[r2SCAN] AcAl2 in P6/mmm: unscreened Drude plasma frequency ħω_p = 3.68 eV, lowest bare plasma energy over all polarisations = 3.24 eV, first (lowest) plasmon energy = 11.93 eV, solar absorptance α_s (opaque) = 50 %, T_vis of a 10 nm film = 23 %, spectral width of the hyperbolic regime = 0.00 eV
[r2SCAN] SrAl2H2 in P-3m1: intensity reflection coefficient at 450 nm = 46 %, intensity reflection coefficient at 550 nm = 42 %, intensity reflection coefficient at 633 nm = 43 %, intensity reflection coefficient at 650 nm = 43 %
[r2SCAN] MnRuPdAl in F-43m: mean net atomic charge of Mn from Bader analysis = 0.81 e, mean net atomic charge of Ru from Bader analysis = -1.40 e, mean net atomic charge of Pd from Bader analysis = -1.25 e, mean net atomic charge of Al from Bader analysis = 1.84 e
[r2SCAN] Ag2NiCr3Se8 in R-3m: ΔH_f = -0.55 eV atom⁻¹
[r2SCAN] Tl2SnO3 in Pnma: density of states effective mass for electrons = 0.33 mₑ, conduction band effective density of states N_c at 300 K = 4.8e+18 cm^-3, ΔE to next CB = 0.12 eV, valence-band hole effective mass = 0.74 mₑ, density of states effective mass of holes = 2.6 mₑ, valence band effective density of states N_v at 300 K = 1e+20 cm^-3
[r2SCAN] Rh3PdZn4 in I4/mmm: minimum Rh–Zn interatomic distance = 2.58 Å, minimum Pd–Zn interatomic distance = 2.60 Å
[r2SCAN] LiZrSe2 in P-3m1: number of 4d electrons per zirconium atom in filled states = 2.9, number of 4p electrons per selenium atom in filled states = 4.8, centroid of the occupied Se 4p PDOS (E_F = 0) = -4.15 eV
[r2SCAN] La5RuZn2 in Pbam: average Bader volume of La = 27.5 Å3, average Bader volume of Ru = 32.9 Å3, average Bader volume of Zn = 31.9 Å3
[HSE06] KLiTlF5 in C2/c: theoretical bandgap = 5.24 eV
[r2SCAN] ZnSnTeO6 in P321, 119Sn Mössbauer spectrum: tin isomer shift referenced to SnO2 or CaSnO3 = 0.09 mm/s, Mössbauer quadrupole splitting of tin = 0.31 mm/s, EFG V_zz (Sn) = -3.71 ×10²¹ V/m², Sn quadrupolar asymmetry parameter η_Q = 0.03
[r2SCAN] CaZn2GaSi in I-4m2: reflection dip wavelength λ_dip = 480 nm, R at the reflectance dip = 55 %
[r2SCAN] PdCu5Si2 in Immm: ΔH_f = -0.11 eV atom⁻¹